Crystal  Symmetry  Case  Functional  Cell volume per atom [Å3/atom]
Ga2AlTe3  C2/m  +1.2% uniaxial strain along [010]  PET-OMat-S+D3(BJ) (machine-learned potential)  30